{"formula": "TiMoN2", "sg": "P6_3/mmc", "xc": "r2SCAN meta-GGA", "G-modulus [GPa]": 139, "tensile modulus [GPa]": 364}
{"formula": "CrNi6In", "sg": "P4/mmm", "xc": "r2SCAN meta-GGA", "G-modulus [GPa]": 81, "tensile modulus [GPa]": 212}
{"formula": "Hf6Co16Ge7", "sg": "Fm-3m", "xc": "r2SCAN meta-GGA", "G-modulus [GPa]": 108, "tensile modulus [GPa]": 271}
{"formula": "LiY3Te4", "sg": "I4/mmm", "xc": "r2SCAN+rVV10", "G-modulus [GPa]": 32, "tensile modulus [GPa]": 82}